First-principles data

Within GW (G₀W₀@r²SCAN), tetragonal B4CO4(110) surface in I-4, no. 82 (12.1 Å film) is found to have a calculated direct band gap of 7.678 eV. triclinic Pb2AuI7(100) surface in P-1, no. 2 (8.6 Å film) was studied in PBEsol, where its calculated direct band gap equals 1.002 eV. Within sX-LDA, the (100) surface of Na4InBr5 in I4/m (4.8 Å film) is found to have a calculated direct band gap of 2.447 eV. Within HSE06, trigonal CsGaBiH(11-20) surface in P3m1, no. 156 (6.8 Å film) is found to have a calculated direct band gap of 1.734 eV. trigonal SrMg2As2(10-11) surface in P-3m1, no. 164 (10.1 Å film) was studied in LDA, where its calculated direct band gap equals 1.534 eV. tetragonal Ta2RuNiSn2(110) surface in I-42d, no. 122 (8.6 Å film) was studied in TASK (remark: doubtful: the gap is so narrow that the bands may be crossed or inverted), where its calculated direct band gap equals 0.093 eV. As measured, Sr3Al2O6 (Pa-3) has a band gap of 6.3 eV. Within sX-LDA, tetragonal tristrontium aluminate in I4/mmm, no. 139 is found to have a calculated direct band gap of 3.694 eV. tetragonal BeCu2I4(101) surface in I-42m, no. 121 (15.8 Å film) was studied in r2SCAN, where its calculated direct band gap equals 2.984 eV. Within r²SCAN+SOC, monoclinic BaCuBiSe3(010) surface in P21/m, no. 11 (4.2 Å film) is found to have a calculated direct band gap of 1.395 eV. Within MS-PBEl, orthorhombic Rb2PdSSe in Cmc21, no. 36 is found to have a calculated direct band gap of 1.816 eV. The (010) surface of In3GaP3Sb in Amm2 (16.7 Å film) was studied in HISS, where its calculated direct band gap equals 1.049 eV. A sheet of Sr2SeBr2 in R-3m (3 layers) was studied in r²SCAN+D3(BJ), where its calculated direct band gap equals 4.288 eV. Within HSE12s+SOC, cubic IrBiSe in P213, no. 198 is found to have a calculated direct band gap of 1.460 eV. orthorhombic Ag2GeS2Se(100) surface in Cmc21, no. 36 (11.8 Å film) was studied in HSE12s, where its calculated direct band gap equals 2.163 eV. An atomically thin sheet of monoclinic Al2Te5 in C2/m, no. 12 (3 layers) was studied in LDA, where its calculated direct band gap equals 1.084 eV. monoclinic IrSbP in P21/c, no. 14 was studied in sX-LDA, where its calculated direct band gap equals 0.858 eV.